Computed values

| formula | case | theory | remark | result |
|---|---|---|---|---|
| SnF3-NHSn(OH)3 + H3O⁺ acid hydrolysis reaction (aq, Sn–N cleavage, cluster model of oxidized Sn nitride surface) | 3 more waters included explicitly, 1 mol dm⁻³ etchant, proceeds by hydrolysis | LC-ωPBE-D3(BJ)/SMD//B3LYP-D4 | this method missed its lab check; includes the metal's uptake of water; the metal may hold too few waters; forms with a further bridge, which can be much lower, were left out | free energy of the pre-reaction complex with respect to the isolated reactants at 25 °C -170.4 kJ/mol; relative free energy of the transition state with respect to the separated reactants, Sn-N scission and H transfer at 25 °C -75.5 kJ/mol; Gibbs free energy change from the separated reactants to the product complex at 25 °C -182.1 kJ/mol |
| aqueous-phase scission of the zinc–tellurium bond in Zn(OH)(H2O)2-TeH (a molecular model for ZnTe) by H3PO4 | 3 additional explicit waters, etchant concentration 1 mol/L, via initial coordination of the entering group to the metal | ωB97M-V/C-PCM//B3LYP-D4 | this method missed its lab check; includes the metal's uptake of water; the metal may hold too few waters | free energy of the pre-reaction complex with respect to the isolated reactants at 25 °C -47.8 kJ/mol; Gibbs energy of activation Δ‡G for TS1 measured from the isolated reactants (formation of the Zn-O bond, 25 °C) -27.0 kJ/mol; Gibbs free energy of the intermediate (bond intact, new non-water ligand on the metal) relative to the separated reactants at 25 °C -62.0 kJ/mol; Gibbs free energy change ΔG on going from the separated reactants to the second TS (Zn–Te scission) at 25 °C -10.9 kJ/mol; Gibbs free energy change from the separated reactants to the product complex at 25 °C -35.3 kJ/mol |
| the aqueous cleavage of the Ti-O bond of Ti(OH)3-OTi(OH)3 (a cluster model of TiO2) by acetic acid | 3 further explicit waters, etchant at 1 mol/L, a path on which the metal first binds the new group | ωB97M-V/C-PCM//B3LYP-D4 | this method missed its lab check; includes the metal's uptake of water; the metal may hold too few waters; forms with a further bridge, which can be much lower, were left out | free energy of the pre-reaction complex with respect to the isolated reactants at 25 °C -8.3 kJ/mol; Gibbs energy of activation Δ‡G for TS1 measured from the isolated reactants (formation of the Ti-O bond, 25 °C) -1.4 kJ/mol; Gibbs free energy of the first intermediate (bond intact, new non-water ligand on the metal) relative to the separated reactants at 25 °C -22.3 kJ/mol; relative free energy of the second transition structure (H transfer) at 25 °C, with the sum of the isolated reactants set to zero -2.3 kJ/mol; Gibbs free energy of the second intermediate (bond intact, new non-water ligand on the metal) relative to the separated reactants at 25 °C -15.5 kJ/mol; Gibbs free energy change from the separated reactants to the product complex at 25 °C 19.7 kJ/mol |
| Hf–O bond cleavage by H3PO4 in the hafnium silicate cluster model Hf(OSiH3)2(OH)-OSiH3 in aqueous solution | 3 additional explicit waters, etchant concentration 1 mol/L, via initial coordination of the entering group to the metal | ωB97M-V/C-PCM//B3LYP-D4 | this method missed its lab check; includes the metal's uptake of water; the metal may hold too few waters; forms with a further bridge, which can be much lower, were left out | free energy of the pre-reaction complex with respect to the isolated reactants at 25 °C -76.5 kJ/mol; Gibbs energy of activation Δ‡G for TS1 measured from the isolated reactants (formation of the Hf-O bond, 25 °C) -33.9 kJ/mol; Gibbs free energy of the first intermediate (bond intact, new non-water ligand on the metal) relative to the separated reactants at 25 °C -108.4 kJ/mol; ΔG(separated reactants → TS2) at 25 °C with 2 H transfers in TS2 -73.7 kJ/mol; Gibbs free energy of the second intermediate (bond intact, new non-water ligand on the metal) relative to the separated reactants at 25 °C -79.4 kJ/mol; Gibbs free energy of TS3 (Hf-O bond cleavage) relative to the separated reactants at 25 °C -43.8 kJ/mol |
| aqueous cleavage of the Si-N bond of Si(NHSiH3)2(OH)-NHSiH3 (a cluster model of silicon nitride) by acetic acid | microsolvated by 3 extra waters, 1 mol/L etchant, associative route | ωB97M-V/C-PCM//B3LYP-D4 | this method missed its lab check | free energy of the pre-reaction complex with respect to the isolated reactants at 25 °C 25.1 kJ/mol; Gibbs energy of activation Δ‡G for TS1 measured from the isolated reactants (formation of the Si-O bond, 25 °C) 65.4 kJ/mol; Gibbs free energy change for forming the intermediate adduct from the separated reactants at 25 °C 29.3 kJ/mol; Gibbs free energy change ΔG on going from the separated reactants to the second TS (Si–N scission) at 25 °C 37.3 kJ/mol; Gibbs free energy change from the separated reactants to the product complex at 25 °C 10.3 kJ/mol |
| Sc-O bond-breaking step in wet etching of Sc2O3 (modeled by the ScCl2(H2O)-OSc(OH)2(H2O) cluster) by liquid water | hydrolyzed in pure water, 3 more waters included explicitly | PBE0-D3(BJ)/SMD//B3LYP-D4 | this method missed its lab check; includes the metal's uptake of water; the metal may hold too few waters; forms with a further bridge, which can be much lower, were left out | free energy of the pre-reaction complex with respect to the isolated reactants at 25 °C -85.7 kJ/mol; Gibbs energy of the activated complex for scandium–oxygen bond rupture minus that of the isolated reactants at 25 °C -35.8 kJ/mol; Gibbs free energy change from the separated reactants to the product complex at 25 °C -56.4 kJ/mol |
| wet-etch step in which aqueous HF2⁻ breaks the Sn-O bond of the SnO2 cluster model Sn(OH)3-OSn(OH)3 | 3 additional explicit waters, etchant concentration 1 mol/L, via initial coordination of the entering group to the metal | ωB97M-V/C-PCM//B3LYP-D4 | this method missed its lab check; includes the metal's uptake of water; the metal may hold too few waters; forms with a further bridge, which can be much lower, were left out | free energy of the pre-reaction complex with respect to the isolated reactants at 25 °C -103.8 kJ/mol; ΔG at 25 °C from the separated reactants to the first transition state (Sn–F bond formation with hydrogen transfer) -90.2 kJ/mol; Gibbs free energy of the first intermediate (bond intact, new non-water ligand on the metal) relative to the separated reactants at 25 °C -131.0 kJ/mol; Gibbs energy of the Sn–F bond-forming transition state (TS2) at 25 °C measured from the reactants at infinite separation -101.4 kJ/mol; Gibbs free energy of the second intermediate (bond intact, new non-water ligand on the metal) relative to the separated reactants at 25 °C -171.6 kJ/mol; Gibbs free energy of TS3 (Sn-O bond cleavage) relative to the separated reactants at 25 °C -120.6 kJ/mol |
| the aqueous cleavage of the Ge-O bond of Ge(OH)F2-OSiH3 (a cluster model of SiGe's oxide) by H3PO4 | 3 further explicit waters, etchant at 1 mol/L, associative path | r2SCAN-D4/SMD//B3LYP-D4 | this method missed its lab check | free energy of the pre-reaction complex with respect to the isolated reactants at 25 °C 3.5 kJ/mol; ΔG at 25 °C from the separated reactants to the first transition state (Ge–O bond formation with hydrogen transfer) 3.6 kJ/mol; G(first intermediate, adduct) − G(separated reactants) at 25 °C -20.5 kJ/mol; Gibbs energy of the Ge–O bond-forming transition state (TS2) at 25 °C measured from the reactants at infinite separation -8.1 kJ/mol; Gibbs free energy change from the separated reactants to the second intermediate, an adduct, at 25 °C -30.4 kJ/mol; free energy of adduct intermediate IM3 with respect to the isolated reactants at 25 °C -21.0 kJ/mol |
| H3O⁺-mediated In–O bond hydrolysis in In(OH)F(H2O)–OIn(OH)2(H2O) (In2O3 cluster model) in aqueous solution | 3 more waters included explicitly, 1 mol dm⁻³ etchant, proceeds by hydrolysis | ωB97M-V/C-PCM//B3LYP-D4 | this method missed its lab check; includes the metal's uptake of water; the metal may hold too few waters; forms with a further bridge, which can be much lower, were left out | free energy of the pre-reaction complex with respect to the isolated reactants at 25 °C -129.8 kJ/mol; Gibbs energy of the activated complex for indium–oxygen bond rupture minus that of the isolated reactants at 25 °C -85.7 kJ/mol; Gibbs free energy change from the separated reactants to the product complex at 25 °C -101.0 kJ/mol |
| NH3-assisted hydrolysis of the Si–O bond in Si(OSiH3)(CH3)2-OSiH3 (a low-k organosilicate cluster model) in aqueous solution | microsolvated by 3 extra waters, 1 mol/L etchant, associative route | ωB97M-V/SMD//B3LYP-D4 | this method missed its lab check | free energy of the pre-reaction complex with respect to the isolated reactants at 25 °C 33.7 kJ/mol; ΔG at 25 °C from the separated reactants to the first transition state (Si–O bond formation with hydrogen transfer) 78.1 kJ/mol; Gibbs free energy change for forming the intermediate adduct from the separated reactants at 25 °C 75.3 kJ/mol; Gibbs free energy change ΔG on going from the separated reactants to the second TS (Si–O scission) at 25 °C 87.5 kJ/mol; Gibbs free energy change from the separated reactants to the product complex at 25 °C 36.0 kJ/mol |
| H3O⁺-mediated Hf–O bond hydrolysis in HfF3–OHf(OH)3 (HfO2 cluster model) in aqueous solution | 3 more waters included explicitly, 1 mol dm⁻³ etchant, proceeds by hydrolysis | PBE0-D3(BJ)/SMD//B3LYP-D4 | this method missed its lab check; includes the metal's uptake of water; the metal may hold too few waters; forms with a further bridge, which can be much lower, were left out | free energy of the pre-reaction complex with respect to the isolated reactants at 25 °C -121.8 kJ/mol; Gibbs energy of the activated complex for hafnium–oxygen bond rupture minus that of the isolated reactants at 25 °C -57.0 kJ/mol; Gibbs free energy change from the separated reactants to the product complex at 25 °C -88.1 kJ/mol |
| aqueous-phase scission of the aluminum–nitrogen bond in Al(OH)F(H2O)-NHAl(OH)2(H2O) (a molecular model for AlN) by HF | 3 additional explicit waters, etchant concentration 1 mol/L, via initial coordination of the entering group to the metal | LC-ωPBE-D3(BJ)/SMD//B3LYP-D4 | this method missed its lab check; includes the metal's uptake of water; the metal may hold too few waters; forms with a further bridge, which can be much lower, were left out | free energy of the pre-reaction complex with respect to the isolated reactants at 25 °C -29.7 kJ/mol; Gibbs energy of activation Δ‡G for TS1 measured from the isolated reactants (formation of the Al-F bond, 25 °C) 7.7 kJ/mol; Gibbs free energy of the intermediate (bond intact, new non-water ligand on the metal) relative to the separated reactants at 25 °C -53.2 kJ/mol; Gibbs free energy change ΔG on going from the separated reactants to the second TS (Al–N scission) at 25 °C 7.9 kJ/mol; Gibbs free energy change from the separated reactants to the product complex at 25 °C -84.8 kJ/mol |
| the aqueous cleavage of the Si-O bond of Si(CH3)(OH)2-OSi(OH)3 (a cluster model of a low-k organosilicate) by HF with H3PO4 | 3 further explicit waters, etchant at 1 mol/L, its parts already together, associative path | ωB97M-V/C-PCM//B3LYP-D4 | this method missed its lab check | free energy of the pre-reaction complex with respect to the isolated reactants at 25 °C 22.9 kJ/mol; ΔG at 25 °C from the separated reactants to the first transition state (Si–F bond formation with hydrogen transfer) 72.6 kJ/mol; Gibbs free energy change for forming the intermediate adduct from the separated reactants at 25 °C 58.6 kJ/mol; Gibbs free energy change from the separated reactants to the product complex at 25 °C 15.2 kJ/mol |
| Al-P bond-breaking step in wet etching of AlP (modeled by the Al(OH)2(H2O)-PH2 cluster) by liquid water | hydrolyzed in pure water, 3 more waters included explicitly | LC-ωPBE-D3(BJ)/SMD//B3LYP-D4 | this method missed its lab check; includes the metal's uptake of water; the metal may hold too few waters | free energy of the pre-reaction complex with respect to the isolated reactants at 25 °C -16.2 kJ/mol; relative free energy of the transition state with respect to the separated reactants, Al-P scission and H transfer at 25 °C 40.8 kJ/mol; Gibbs free energy change from the separated reactants to the product complex at 25 °C -82.1 kJ/mol |
| water attack on the SiN_x model cluster Si(NH2)3-NH2 in the aqueous phase with rupture of the Si–N bond | no additional explicit waters, 1 M etchant, associative pathway | PBE0-D3(BJ)/SMD//B3LYP-D4 | this method missed its lab check | free energy of the pre-reaction complex with respect to the isolated reactants at 25 °C 0.3 kJ/mol; ΔG at 25 °C from the separated reactants to the first transition state (Si–O bond formation with hydrogen transfer) 97.4 kJ/mol; Gibbs free energy change for forming the intermediate adduct from the separated reactants at 25 °C 2.0 kJ/mol; Gibbs free energy change ΔG on going from the separated reactants to the second TS (Si–N scission) at 25 °C 5.2 kJ/mol; Gibbs free energy change from the separated reactants to the product complex at 25 °C -42.2 kJ/mol |
| aqueous Si–Si hydrolysis of the silicon model cluster SiF3–Si(OH)3 | associative mechanism, in pure water, 3 extra water molecules treated explicitly | r2SCAN-D4/SMD//B3LYP-D4 | this method missed its lab check | free energy of the pre-reaction complex with respect to the isolated reactants at 25 °C -5.0 kJ/mol; Gibbs activation energy ΔG‡ of TS1 measured from the separate reactants (2 H transfers with formation of the Si-O bond, 25 °C) 28.7 kJ/mol; Gibbs free energy change for forming the intermediate adduct from the separated reactants at 25 °C 1.8 kJ/mol; Gibbs free energy of TS2 (Si–Si cleavage and H transfer) relative to the separated reactants at 25 °C 85.6 kJ/mol; Gibbs free energy change from the separated reactants to the product complex at 25 °C -126.5 kJ/mol |